YSbO<sub>4</sub> (P2/c) by DFT-HSE06 → theoretical direct band gap 4.43 eV, theoretical energy gap including spin-orbit interaction 4.40 eV
C<sub>16</sub>TeS<sub>2</sub> (P-1) by r2SCAN+rVV10 → E<sub>f</sub> 0.02 eV per atom
Ta<sub>2</sub>O<sub>5</sub>(CO<sub>2</sub>) (P1) by r2SCAN+rVV10 → net magnetization 0.00 μB/atom
Ni<sub>2</sub>PtO<sub>4</sub> (Pbam) by r2SCAN+U → net magnetization 0.00 μB/atom
RbLiFe2O4 (I4/mmm) by r2SCAN+U → E<sub>f</sub> -1.55 eV per atom
CuW<sub>2</sub>O<sub>6</sub> (Immm) by DFT-r2SCAN → net magnetization 0.00 μB/atom
Mn<sub>3</sub>Be<sub>3</sub>C(331) (Fd-3m) by DFT-r2SCAN → E<sub>surf</sub> 2.45 J/m^2
PtTh3H4O4 (P4/mmm) by DFT-r2SCAN → average volume per atom 12.2 A^3/atom
VMn<sub>4</sub>H<sub>5</sub> (I4/m) by DFT-r2SCAN → calculated density 6.04 g/cm3, signed distance to the hull of all other phases (positive above) 33 meV per atom, cohesive energy 3.01 eV per atom, total DOS at the Fermi energy 0.31 per eV per atom
V4Mn3Ga (Im-3m) by DFT-r2SCAN → calculated density 6.57 g/cm3, signed distance to the hull of all other phases (positive above) 71 meV per atom, cohesive energy 4.09 eV per atom, total DOS at the Fermi energy 0.70 per eV per atom
antifluorite potassium oxide (Fm-3m) by DFT-r2SCAN → theoretical band gap 2.25 eV
magnesium metaborate (C2/c) by DFT-r2SCAN → calculated density 2.87 g/cm3, signed distance to the hull of all other phases (positive above) 18 meV per atom, cohesive energy 6.38 eV per atom
MnSc2HfSe6 (R-3) by r2SCAN+rVV10 → net magnetization 0.00 μB/atom
MnZrGeN<sub>3</sub> (P1) by DFT-r2SCAN → E<sub>f</sub> -0.85 eV per atom
YAl<sub>4</sub>N<sub>5</sub> (Cmc2<sub>1</sub>) by DFT-r2SCAN → theoretical direct band gap 2.97 eV
YBiIn<sub>2</sub>O<sub>6</sub> (Pmn2<sub>1</sub>) by r2SCAN+rVV10 → average volume per atom 13.2 A^3/atom